{"formula": "V_O + F near the interface of a-SiO2 on a-InGaZnO4", "case": "z = 0.7 Å into amorphous InGaZnO4, with z = 0 at interface 2", "xc": "HSE06", "remark": "one site in one model; a lower structure may be missing; not checked against measurements", "binding energy of F relative to interstitial F at 3.8 Å into the amorphous SiO2, positive for bound, EF at the a-InGaZnO4 midgap [eV]": 2.26, "binding energy relative to interstitial F 3.8 Å into amorphous SiO2, bound positive, Fermi level at the amorphous InGaZnO4 conduction band edge [eV]": 2.26}